Crystal & System & Method & Remark & Defect transition level (-1/-2) above E$_V$ of GaN [eV] \\
\hline
vacancy on the Ga site near the interface of SiO$_2$ on both polar surfaces of GaN & 1.2 Å into the GaN from interface 2, the N face, (000-1), of GaN against SiO2, at a site bonded to 4 N & TASK & one site in one model; a metastable level in HSE06; the defect moves or rebonds away from this site; the same calculation in HSE06 missed its lab check & 1.31 \\